Simulation summary

ωB97M-V//r2SCAN+rVV10 run on pristine amorphous InGaZnO4 surface, etch step *GaF2 + HF(g) → *GaF2-F + H (on 1 O) (HF splitting its H-F bond; once the site has reacted with 2 HF), 1.16 nm² cell (remark: not checked against measurements; a surface atom is also pulled from its site; one patch of a glass that a learned potential made; other bonds change too; the product isn't quite the equation's) finished: reaction energy (from the separated reactants to the product) = -0.50 eV
RPBE + Boltzmann transport with electron-phonon scattering run on Heusler AlZrNi2 (remark: the same calculation in r2SCAN missed its lab check; the lattice has imaginary phonons at 295 K in one or more functionals) finished: phonon-limited resistivity at 295 K = 59.2 μΩ cm, electron mean free path at 295 K, as ρλ over the phonon-limited resistivity = 1.64 nm
HSE06-D3(BJ)//r2SCAN+rVV10 run on Cu2O(100) with 5.6 bridging OH per nm² (a model of copper's native oxide), tricarbonyl(trimethylenemethane)ruthenium adsorbed on a full inhibitor layer of bis(dimethylamino)dimethylsilane (bound by SiMe2(NMe2)2 + H* → SiC4H12N* + C2H7N; 1.4 per nm²), 1.43 nm² cell (remark: not checked against measurements) finished: molecular adsorption energy (negative if bound) = -0.71 eV
r2SCAN + harmonic transition-state theory run on vacant O site near the boundary between non-crystalline SiO2 and non-crystalline InGaZnO4 (model 2), 2.1 Å into the amorphous InGaZnO4 from interface 2, total charge +1, reaction: H in the O vacancy → the vacancy + H on a nearby anion (remark: one path at one site in one model; an end point may not be fully relaxed; may include a change elsewhere in the stack; the reactants have a lower arrangement; only H's modes are counted; no tunnelling; not checked against measurements) finished: kinetic isotope effect on the forward rate, hydrogen over deuterium (at 125 °C) = 1.8, kinetic isotope effect on the forward rate, hydrogen over deuterium (at 400 °C) = 1.6
r²SCAN run on amorphous In-Ga-Zn oxide (In:Ga:Zn = 2:1:1), O atom (bonded to 1 In, 1 Ga and 1 Zn; 1.60 Å from the defect) at interstitial H (charge +1; as a hydroxyl; nearest metals Zn at 2.2 Å, Ga at 2.4 Å, Zn at 2.4 Å, In at 2.6 Å and In at 2.8 Å) (remark: not checked against measurements; a learned potential made the glass; without the cell's charged background, about 0.2 eV higher per unit of positive charge; with the core hole its sign may differ) finished: initial-state O 1s binding-energy shift (relative to its element's mean in the defect-free film) = 0.33 eV, initial-state O 1s binding-energy shift (relative to the same atom without the defect) = 0.45 eV
r²SCAN run on amorphous Ga2O3, O atom (bonded to 3 Ga; 3.39 Å from the defect) at an O vacancy holding one H (charge +1; as H on metal; the missing O was bonded to 3 Ga; nearest metals Ga at 1.7 Å, Ga at 1.9 Å, Ga at 2.5 Å, Ga at 3.1 Å and Ga at 3.5 Å) (remark: not checked against measurements; a learned potential made the glass; without the cell's charged background, about 0.2 eV higher per unit of positive charge; with the core hole its sign may differ) finished: initial-state O 1s binding-energy shift (relative to its element's mean in the defect-free film) = -0.11 eV, initial-state O 1s binding-energy shift (relative to the same atom without the defect) = -0.25 eV
B2GP-PLYP-D3(BJ)//ωB97X-D3(BJ) run on the gas-phase dissociation As(NCO)3 → As(NCO)2 + NCO (remark: not checked against measurements) finished: bond dissociation energy at 0 K = 3.38 eV
RPBE//r2SCAN+rVV10 run on Ir(111) with a terrace Cl coverage of 3.9 nm⁻², etch step *IrCl2 + *Cl → IrCl3(g) (the Ir is an adatom, and takes Cl from the terrace), 1.02 nm² cell (remark: not checked against measurements; the open-shell product is less sure) finished: reaction energy (to the separated products) = 2.41 eV, desorption energy of the gaseous product = 2.62 eV